Calculated properties

## HfRh2Au (P4/mmm), (100) facet
r²SCAN results
surface energy: 2.23 J m-2

## Zn5TeSe4 (I-4), (310) facet
r²SCAN results
surface energy: 0.53 J m-2

## Ti3TaN4 (Pm-3m), (100) facet
r²SCAN results
surface energy: 1.52 J m-2

## Y2AgS (R-3m), (10-17) facet
r²SCAN results
surface energy: 0.97 J m-2

## ScAlO3 perovskite (Pnma), (120) facet
r²SCAN results
surface energy: 1.86 J m-2

## Pb3ZnNb2O9 (Cm), (001) facet
r²SCAN results
remark: may be polar
surface energy: 0.86 J m-2

## CdIn4As4S (R3m), (11-23) facet
r²SCAN results
surface energy: 0.67 J m-2

## Sc4TeS2 (Cmcm), (131) facet
r²SCAN+rVV10 results
surface energy: 1.02 J m-2

## YSc7In8Se16 (C2/m), (001) facet
r²SCAN results
remark: may be polar
surface energy: 0.45 J m-2

## K3SbTe3 (P213), (201) facet
r²SCAN+rVV10 results
surface energy: 0.32 J m-2

## ScInS3 (C2/m), (11-2) facet
r²SCAN+rVV10 results
surface energy: 0.53 J m-2

## CaCdSe2 (P-4m2), (210) facet
r²SCAN+rVV10 results
surface energy: 0.57 J m-2

## low-temperature Li3AsO4, (120) facet
r²SCAN results
surface energy: 0.57 J m-2

## Co7Pt (Fm-3m), (111) facet
GGA-PBEsol results
surface energy: 2.30 J m-2

## Fe5Pt6Ge (Immm), (001) facet
r²SCAN results
surface energy: 1.91 J m-2

## Au2AlBO4 (I-4), (101) facet
r²SCAN results
remark: perhaps lowered by a distortion
surface energy: 0.25 J m-2

## MnIr2 (Cm), (310) surface
r²SCAN results
surface energy: 2.45 J m-2

## Ag2MgSiSe4 (Pc), (230) facet
r²SCAN+rVV10 results
remark: perhaps lowered by a distortion
surface energy: 0.43 J m-2

## ZrTaTc2 (Fm-3m), (331) surface
r²SCAN results
surface energy: 2.90 J m-2

## KTl3Se2 (C2/m), (201) facet
r²SCAN+rVV10 results
surface energy: 0.20 J m-2

## TaNb2C2 (R-3m), (0001) facet
r²SCAN results
surface energy: 2.46 J m-2

## Ag2GeS3 (Cmc21), (100) facet
r²SCAN results
surface energy: 0.18 J m-2

## V2MnCo3Ga2 (Pn-3m), (210) facet
r²SCAN results
surface energy: 2.50 J m-2

## eta-MgZn2, (10-10) facet
r²SCAN+rVV10 results
surface energy: 1.08 J m-2